DFT results

monoclinic Y2Fe14Ga3C2 (space group C2/m, no. 12) by PBE → length of lattice vector a 9.737 angstrom, b-axis lattice constant 8.544 angstrom, unit-cell parameter c 6.514 angstrom, conventional-cell β 98.70 degrees